| Formula | Space group | Method | Shear modulus [GPa] | Young's modulus [GPa] |
|---|---|---|---|---|
| Th2AlH4 | I4/mcm | r2SCAN | 69 | 168 |
| O1-NiO2 | P-3m1 | r2SCAN+U | 43 | 106 |
| Mg2SCl2 | P-3m1 | r2SCAN | 14 | 36 |
| orthorhombic strontium rhodium oxide (SrRh$_2$O$_4$) | Pnma, #62 | r2SCAN | 87 | 227 |
| Sc2FeC2 | C2/m | r2SCAN | 73 | 182 |
| monoclinic scandium zirconium oxide (Sc$_3$ZrO) | Cm, #8 | r2SCAN | 49 | 124 |
| orthorhombic tantalum platinum sulfide (Ta$_2$Pt$_3$S$_8$) | Pbam, #55 | r2SCAN+rVV10 | 28 | 69 |
| rhombohedral BCAO | R$\bar{3}$, #148 | r2SCAN+U | 41 | 102 |
| Li8As2Te | Immm | r2SCAN | 31 | 71 |
| cubic indium bismuth arsenide (In$_8$BiAs$_7$) | F$\bar{4}$3m, #216 | r2SCAN | 26 | 68 |
| orthorhombic ZnSO$_3$ | Pnma, #62 | r2SCAN | 46 | 119 |
| Ruddlesden–Popper Sr$_3$V$_2$O$_7$ | - | r2SCAN+U | 77 | 197 |
| orthorhombic yttrium germanide (Y$_2$Ge) | Cmcm, #63 | PBEsol | 34 | 87 |
| GeSiSe3 | C2/m | r2SCAN+D4 | 16 | 38 |
| orthorhombic SrBiO$_2$Cl | Cmcm, #63 | r2SCAN+rVV10 | 23 | 59 |
| monoclinic silver vanadium oxide (AgV$_3$O$_8$) | P2$_1$/m, #11 | r2SCAN | 29 | 75 |
| monoclinic rubidium gadolinium molybdenum oxide (Rb$_5$GdMo$_4$O$_{16}$) | P2/m, #10 | r2SCAN+U | 18 | 46 |
| triclinic calcium ruthenium oxide (CaRuO$_4$) | P$\bar{1}$, #2 | r2SCAN | 34 | 90 |
| Mg2In2Te5 | P-3m1 | r2SCAN+rVV10 | 15 | 38 |
| LiRh2Sb | Fm-3m | r2SCAN+rVV10 | 62 | 166 |
| orthorhombic lithium erbium germanide (LiEr$_4$Ge$_4$) | Pnma, #62 | r2SCAN | 50 | 125 |
| orthorhombic magnesium iridium germanide (Mg$_2$Ir$_2$Ge) | Immm, #71 | PBEsol | 56 | 148 |
| Sr2MgH6 | P-3m1 | r2SCAN+rVV10 | 41 | 96 |
| Li2PbGeS4 | I-42m | r2SCAN+rVV10 | 23 | 59 |
| trigonal Rb$_3$LaSb$_2$O$_6$ | P$\bar{3}$m1, #164 | r2SCAN+rVV10 | 24 | 60 |
| tetragonal Sr-Ni-Bi compound Sr$_5$Ni$_2$Bi | I4/mcm, #140 | r2SCAN | 14 | 35 |
| orthorhombic hafnium titanium antimonide (HfTiSb) | Pnma, #62 | r2SCAN | 59 | 153 |
| orthorhombic zinc iron rhodium oxide (ZnFeRhO$_4$) | Imma, #74 | r2SCAN+U | 62 | 167 |
| monoclinic Ag$_2$In$_2$TeS$_3$ | C2, #5 | r2SCAN+rVV10 | 13 | 37 |
| tetragonal Zr-Pd-Cu compound ZrPd$_6$Cu | P4/mmm, #123 | r2SCAN | 54 | 147 |
| monoclinic Ge$_2$WO$_5$ | P2$_1$/c, #14 | r2SCAN | 9 | 22 |
| orthorhombic Zr-Pd-Au compound Zr$_2$Pd$_2$Au | Cmcm, #63 | r2SCAN | 50 | 134 |